Calculated properties

- MnCo2Mg3 (P4/mmm), on the lattice of MnCo2Tl3: PBEsol+SOC electronic density of states near the Fermi level (within about 0.2 eV) 1.046 states/eV per atom, highest spin magnetic moment among all atomic sites 3.998 μ_B, maximum absolute local orbital moment 0.103 μ_B
- SrCd3Au4 (P3m1, #156): DFT-LDA electronic density of states near the Fermi level (within about 0.2 eV) 0.393 states/eV per atom
- La2Ni4ZnGa3 (P-4m2), -1.2% uniaxial strain along [110]: GGA-PBEsol electronic density of states near the Fermi level (within about 0.2 eV) 0.778 states/eV per atom, strain energy 0.000 meV per atom, σ (uniaxial, tension positive) -0.056 GPa
- Sc4PdCu2Ga (R-3m, #166), ε_biax = -1% in the (11-20) plane: GGA-PBEsol electronic density of states near the Fermi level (within about 0.2 eV) 0.743 states/eV per atom, strain energy 2.096 meV per atom, mean in-plane stress σ_∥ (positive = tensile) -1.877 GPa
- ZnAuSb (P63mc): GGA-PBEsol electronic density of states near the Fermi level (within about 0.2 eV) 0.389 states/eV per atom
- CrAl (P4/nmm): DFT-LDA electronic density of states near the Fermi level (within about 0.2 eV) 0.519 states/eV per atom, ⟨v_F⟩ 3.491 10⁵ m/s, Voigt–Reuss–Hill shear modulus 107.8 GPa, Hill-averaged Young's modulus 268.5 GPa, c11 327.6 GPa, c12 107.2 GPa
- ZrNi2 (Fd-3m): BLYP electronic density of states near the Fermi level (within about 0.2 eV) 1.112 states/eV per atom
- Ni3Sb2 (Ibam, #72), in the unit cell of Pd3Sb2: BEEF-vdW electronic density of states near the Fermi level (within about 0.2 eV) 0.564 states/eV per atom
- gamma-Nb4N3 (I4/mmm, #139), uniaxial strain ∥ [110]: +1.5%: MS2 electronic density of states near the Fermi level (within about 0.2 eV) 0.393 states/eV per atom
- Co2AlSn2 (P-3m1, #164): r2SCAN meta-GGA electronic density of states near the Fermi level (within about 0.2 eV) 0.333 states/eV per atom
- Nb2Mo2AgCu3 (P4mm, #99): TM electronic density of states near the Fermi level (within about 0.2 eV) 0.800 states/eV per atom
- MnNi6Cd (P4/mmm), on the lattice of MnNi6Zn: GGA-PBEsol electronic density of states near the Fermi level (within about 0.2 eV) 1.235 states/eV per atom, spin polarization ratio near the Fermi energy -3.92 %, highest spin magnetic moment among all atomic sites 2.787 μ_B, magneto-crystalline anisotropy energy per atom (positive values indicate an easy axis) 0.028 meV per atom, K_u 0.421 MJ/m³, orbital contribution to the magnetic moment of the most magnetic element 0.018 μ_B